At the r2SCAN+rVV10//rev-vdW-DF2 level, the dissociation of adsorbed AlH$_2$(N(CH$_3$)$_2$) into adsorbed AlH$_2$ and adsorbed N(CH$_3$)$_2$ on W(110) (remark: the same calculation in rev-vdW-DF2 missed its lab check) shows an activation barrier from the adsorbed reactant of 0.58 eV and an energy of the transition state relative to the gas-phase reactant of -3.39 eV.
At the optB88-vdW//rev-vdW-DF2 level, loss of one H atom from adsorbed SiHF to the surface, forming SiF* and H*, on Si-terminated CoSi$_2$(111) (remark: the same calculation in rev-vdW-DF2 missed its lab check) shows an activation barrier from the adsorbed reactant of 1.04 eV.
According to rev-vdW-DF2, CFC(O)O(ads) → CC(O)O(ads) + F(ads) on the Ru(0001) surface (remark: this method missed its lab check) has an activation barrier from the adsorbed reactant of 0.32 eV.
At the optB88-vdW//rev-vdW-DF2 level, the reaction (CH3)3CNH* → (CH3)3CN* + H* on N-terminated ε-TaN(10-11) (remark: the same calculation in rev-vdW-DF2 missed its lab check) shows an activation barrier from the adsorbed reactant of 0.80 eV.
According to r2SCAN+rVV10//rev-vdW-DF2, SiF$_3$I(ads) → SiF$_3$(ads) + I(ads) on NiSi(111) with mixed Ni/Si termination (remark: the same calculation in rev-vdW-DF2 missed its lab check) has an activation barrier from the adsorbed reactant of 0.36 eV and an energy of the transition state relative to the gas-phase reactant of -0.08 eV.
At the optB88-vdW//rev-vdW-DF2 level, the splitting of surface-bound SiI into adsorbed iodine and silicon atoms on Mo(110) (remark: the same calculation in rev-vdW-DF2 missed its lab check; the saddle is mainly another motion than the bond's breaking) shows an activation barrier from the adsorbed reactant of 0.14 eV.
According to r2SCAN+rVV10//rev-vdW-DF2, the reaction AlH(CH3O)* → Al(CH3O)* + H* on Al-terminated Al3Ta(110) (remark: the same calculation in rev-vdW-DF2 missed its lab check; the saddle is mainly another motion than the bond's breaking; the top lies below the separated reactants or products) has an activation barrier from the adsorbed reactant of 0.88 eV.
At the r2SCAN+rVV10//rev-vdW-DF2 level, the reaction SiH3SiH2* → SiH3* + SiH2* on Si-terminated Mo5Si3(110) (remark: the same calculation in rev-vdW-DF2 missed its lab check) shows an activation barrier from the adsorbed reactant of 0.34 eV.
According to rev-vdW-DF2, Ti(C$_2$H$_5$)Br$_3$_ad → Ti(C$_2$H$_4$)Br$_3$_ad + H_ad on Al-terminated γ-TiAl (110) (remark: this method missed its lab check; further bonds break past the saddle) has an activation barrier from the adsorbed reactant of 0.94 eV.
At the r2SCAN+rVV10//rev-vdW-DF2 level, CH$_3$C(CH)O(ads) → CH$_3$CCH(ads) + O(ads) on CoAl(110) with mixed Al/Co termination (remark: the same calculation in rev-vdW-DF2 missed its lab check; the slab's lower magnetic state isn't used) shows an activation barrier from the adsorbed reactant of 0.10 eV.
At the RPBE//rev-vdW-DF2 level, the reaction AlHCl* → AlH* + Cl* on Al/Sc-terminated Al3Sc(111) shows an activation barrier from the adsorbed reactant of 0.35 eV.
At the RPBE//rev-vdW-DF2 level, H$_2$(ads) → 2 H(ads) on Rh(111) covered with 2.0 CH$_2$CHCH$_2$ nm⁻² (supercell area of 1.01 nm²) (remark: it may split as it lands) shows an activation barrier from the adsorbed reactant of 0.01 eV.
At the rev-vdW-DF2 level, the dissociation step *CCHCHCHCCC → *CCHCHCHC + *C2 on the (110) facet of NiAl terminated by both Al and Ni (remark: this method missed its lab check) shows an activation barrier from the adsorbed reactant of 1.01 eV.
At the RPBE//rev-vdW-DF2 level, the elementary step PF$_2$* → PF* + F* on the Si-terminated (011) surface of MnP-type RhSi (axes b < a < c) shows an activation barrier from the adsorbed reactant of 0.33 eV.
According to rev-vdW-DF2, SiCl$_2$I_ads → SiCl$_2$_ads + I_ads on silicon-terminated TiSi$_2$(111) with the C54 structure (remark: this method missed its lab check) has an activation barrier from the adsorbed reactant of 0.08 eV.
At the r2SCAN+rVV10//rev-vdW-DF2 level, the reaction Mo(N(CH3)2)3(NH2)* → Mo(HN(CH3)2)(N(CH3)2)2(NH)* on Mo/N-terminated β-Mo2N(001) (remark: the same calculation in rev-vdW-DF2 missed its lab check; may include the slab's own magnetism) shows an activation barrier from the adsorbed reactant of 1.15 eV.
At the optB88-vdW//rev-vdW-DF2 level, the reaction SiH3SiH2SiH2* → SiH2SiH2* + SiH3* on Si-terminated tetragonal MoSi2(112) (remark: the same calculation in rev-vdW-DF2 missed its lab check) shows an activation barrier from the adsorbed reactant of 0.89 eV.
At the RPBE//rev-vdW-DF2 level, CH$_3$CH$_2$CHC(ads) → CH$_3$CHCHC(ads) + H(ads) on IrAl(110) with mixed Al/Ir termination shows an activation barrier from the adsorbed reactant of 0.78 eV.
At the r2SCAN+rVV10//rev-vdW-DF2 level, the reaction SiCl2N(CH3)2* → N(CH3)2* + SiCl2* on Ru/Si-terminated CsCl-type RuSi(110) (remark: the same calculation in rev-vdW-DF2 missed its lab check) shows an activation barrier from the adsorbed reactant of 1.16 eV.
According to rev-vdW-DF2, the reaction H2* → 2 H* on Al-terminated θ-CuAl2(001) precovered with 15.7 Al per nm² (1.46 nm² cell) (remark: this method missed its lab check on clean surfaces' barriers; a stray imaginary mode, so a lower structure may lie near; the surface itself rearranges) has an activation barrier from the adsorbed reactant of 0.72 eV.
At the RPBE//rev-vdW-DF2 level, the reaction Ir(acac)3* → Ir(CH3C(O)CC(CH3)O)(acac)2* + H* on Ir(111) precovered with 1.2 acac per nm² (1.61 nm² cell, acac: acetylacetonate) (remark: the reactant is unbound in this method, so this means little) shows an activation barrier from the adsorbed reactant of 0.35 eV.
At the r2SCAN+rVV10//rev-vdW-DF2 level, the reaction CH3CN* → CH2CN* + H* on Co/Si-terminated CoSi(100) (remark: the same calculation in rev-vdW-DF2 missed its lab check; the slab's lower magnetic state isn't used) shows an activation barrier from the adsorbed reactant of 1.19 eV and an energy of the transition state relative to the gas-phase reactant of -0.33 eV.
At the optB88-vdW//rev-vdW-DF2 level, loss of one I atom from adsorbed SiFI to the surface, forming SiF* and I*, on Si-terminated NbSi$_2$(10$\bar{1}$2) (remark: the same calculation in rev-vdW-DF2 missed its lab check) shows an activation barrier from the adsorbed reactant of 0.09 eV.
According to rev-vdW-DF2, SiH$_2$I* ⟶ SiH$_2$* + I* at the Si-terminated (011) facet of IrSi (lattice constants b < a < c) (remark: this method missed its lab check) has an activation barrier from the adsorbed reactant of 0.11 eV.
According to RPBE//rev-vdW-DF2, the reaction W(C6H6)* → W(cyclo[CCHCHCHCHCH])* + H* on Si-terminated tetragonal WSi2(112) has an activation barrier from the adsorbed reactant of 1.81 eV.
At the r2SCAN+rVV10//rev-vdW-DF2 level, CH$_3$NH(ads) → CH$_2$NH(ads) + H(ads) on Ti$_5$Si$_3$(0001) with mixed Si/Ti termination (remark: the same calculation in rev-vdW-DF2 missed its lab check; run without spin, with rev-vdW-DF2's change with spin added; the program warned about an electronic state) shows an activation barrier from the adsorbed reactant of 0.86 eV.